DFT results

crystal; case; method; remark; infrared band strength per cell for out-of-plane polarisation [km/mol]
amorphous SiO2 surface model (OH coverage = 4.1 nm⁻²); "band of the Si-O stretch of OH bonded to Si (mixed with the bend of OH bonded to Si; motion of the slab's own bonds; the higher in wavenumber of 2 such; one mode per cell) at the reacting site before the step O-H* + O-Hf(NEtMe)3* → (O)2Hf(NEtMe)2* + HNEtMe (earlier: Hf(NEtMe)4 binds at O-H and loses NEtMe as HNEtMe), 1.5 nm² supercell"; PBEsol; "not checked against measurements; one small patch, and a learned potential made the glass"; 42
otherwise H-saturated Si(110) surface; band of the Ge-P stretch of PH2 bonded to Ge (one mode per cell) at the reacting site after the step PH3(g) → PH2* + H* (at two bonded surface atoms (bare Ge and bare Ge)), 1.3 nm² supercell; PBEsol; "not checked against measurements; the product may have lower forms"; 0.7